First-principles data

formula  symmetry  case  method  remark  result
Ru(0001) with 4.0 Cl per nm² on its terrace  -  etch step *RuCl3 + *Cl → RuCl4(g) (the Ru is an adatom, and takes Cl from the terrace), 1.01 nm² cell  r2SCAN+rVV10  not checked against measurements; a structure isn't fully relaxed; the open-shell product is less sure  reaction energy with the separated products as the final state 6.14 eV; product desorption energy 6.40 eV; desorption energy of the gaseous product from its lowest adsorbed form found 6.48 eV
Cl/Si0.5Ge0.5(100)-(2×1) at a coverage of one Cl on each dimer atom  -  etch step (*Ge)SiCl3 → *GeCl + SiCl2(g) (SiCl2 leaving; once the site has reacted with 2 Cl2), at the Si that starts bonded to Cl at 2.07, Cl at 2.07, Cl at 2.08, Cl at 2.69 and Ge at 2.55 Å, whose 2.07 Å bond breaks, whose 2.55 Å bond breaks, 1.22 nm² cell  HSE06-D3(BJ)//r2SCAN+rVV10  not checked against measurements; includes the strain of a crowded layer; one random arrangement of the alloy; other bonds change too  reaction energy (to the separated products, at the best site found) 1.28 eV
methylated amorphous SiO2 (a model of SiOCH), with 2.8 Si-CH3 and 1.4 OH per nm²  -  bis(cyclopentadienyl)cobalt adsorbed, 1.45 nm² cell  HSE06-D3(BJ)//r2SCAN+rVV10  not checked against measurements; one patch of a glass that a learned potential made; the slab may have a lower form  adsorption energy for molecular (undissociated) adsorption, negative if favorable -0.74 eV
HfZrO4  Pc  La on Hf's site next to interstitial H, an ordered alloy, in its lowest form at each charge  HSE06  not checked against measurements  thermodynamic transition level ε(0/-2) relative to the valence band maximum at a hydrostatic volumetric strain of -1.5% 3.880 eV; thermodynamic transition level ε(0/-2) relative to the valence band maximum at a hydrostatic volumetric strain of +1.5% 3.860 eV; ε(0/-2) − E_VBM at -2% biaxial (001) strain 3.781 eV; ε(0/-2) − E_VBM at +2% biaxial (001) strain 3.939 eV; CTL (0/-2) referenced to the valence band edge at -1% strain, uniaxial loading along [100] 3.836 eV; CTL (0/-2) referenced to the valence band edge at +1% strain, uniaxial loading along [100] 3.893 eV
C11b WSi2 with Cu substituted on Si sites at the (112)[1-10] symmetric tilt grain boundary  -  most stable site, one solute atom per 0.82 nm²  r²SCAN  -  closest Cu-Si separation at the solute atom 2.15 Å; closest Cu-W separation at the solute atom 2.54 Å; q_Bader of the Cu solute -0.44 e; Voronoi polyhedral volume of the Cu solute atom 13.5 Å³
tetragonal (P42/nmc) ZrO2 with Ga on 6.25% of the cation sites and Ta on 6.25% of the cation sites  -  stress-free, one quasi-random Zr28Ga2Ta2O64 cell  r2SCAN+rVV10  not checked against measurements  pseudocubic lattice parameter, shortest axis 5.060 Å; intermediate-length cell edge in the pseudocubic setting 5.066 Å; largest pseudocubic lattice parameter 5.230 Å
baddeleyite-type HfO2  -  silicon-niobium pair (SiHf–NbHf), charge +1, C1 symmetry, local vibrational mode: the 2nd highest of 2, mainly a stretch of O-Si  r²SCAN  its lab check passed, but had no case like this; may lie within the host's longitudinal optical band  ²⁸Si→³⁰Si isotope shift of the harmonic frequency for the defect's Si atom -6.7 1/cm; ¹⁶O → ¹⁸O isotope shift of the harmonic frequency for an O atom 1.66 Å from the defect Si atom -26.9 1/cm
B- and P-doped silica glass with B:P:Si = 3:2:14 (simulated as Si28B6P4O75)  -  reaction B-O + HF → B-F + H-O of one molecule with one B-O bond, mean over 3 typical bonds  r2SCAN+rVV10  barely checked against measurements; the glass is a bond-switching model; probably about 0.2 eV too low, to judge by coupled cluster on molecules; at some sites the attacked bond doesn't fully break  ETS (vs. free gas + empty glass) 0.80 eV; reaction barrier measured from the molecule's most stable state beside the bond 1.34 eV
gas-phase fragmentation [SnF(NH2)]⁺ → [SnF]⁺ + NH2  -  -  ωB97M-V//ωB97X-D3(BJ)  not checked against measurements  0 K dissociation energy 1.50 eV
amorphous In-Zn mixed oxide with a molar In-to-Zn ratio of 1:1  -  In atom (neighbours O at 2.03, 2.12, 2.14, 2.21 and 2.24 Å; nearest metal Zn at 3.04 Å; 4.92 Å from the defect) at an O vacancy holding one H (charge 0; as H on metal; the missing O was bonded to 2 In and 2 Zn; nearest metals In at 2.0 Å, Zn at 2.1 Å, In at 2.2 Å, Zn at 2.3 Å and Zn at 3.0 Å)  HSE06 on r2SCAN geometries  not checked against measurements; a learned potential made the glass; it may ionize in a larger cell; this method's Ga and In couplings were 30 to 70% too small in two measured radicals; the isotropic part lacks core polarization; this form is never the stable one in HSE06  isotropic hyperfine constant A_iso of ¹¹⁵In 91.0 MHz; principal value of A(¹¹⁵In) with the smallest magnitude 79.0 MHz; intermediate-magnitude principal value of the ¹¹⁵In hyperfine tensor 81.0 MHz; ¹¹⁵In A-tensor principal value (largest by absolute value) 111 MHz
amorphous Ga-Zn mixed oxide with a molar Ga-to-Zn ratio of 1:1  -  Zn atom (neighbours O at 1.93, 1.98, 1.99 and 2.04 Å; nearest metal Zn at 3.17 Å; 2.86 Å from the defect) at interstitial H (charge 0; as H on metal; nearest metals Zn at 1.7 Å, Zn at 2.4 Å, Ga at 2.6 Å, Zn at 2.9 Å and Ga at 3.0 Å)  r²SCAN  a learned potential made the glass; the isotropic part lacks core polarization; this form is never the stable one in HSE06  isotropic ⁶⁷Zn hyperfine coupling constant -4.0 MHz; smallest-magnitude principal component of the zinc-67 hyperfine interaction -3.8 MHz; ⁶⁷Zn hyperfine coupling Ayy (intermediate-magnitude principal value) -4.1 MHz; ⁶⁷Zn hyperfine coupling Azz (largest-magnitude principal value) -4.1 MHz
the aqueous cleavage of the Si-H bond of SiH3-H by F⁻  -  3 further explicit waters, etchant at 1 mol/L, associative path  r2SCAN-D4/SMD//B3LYP-D4  this method missed its lab check; the change with temperature is unreliable  per-bond log10 TST rate (rate in s⁻¹) for 1 M etchant at T = 80 °C -1.8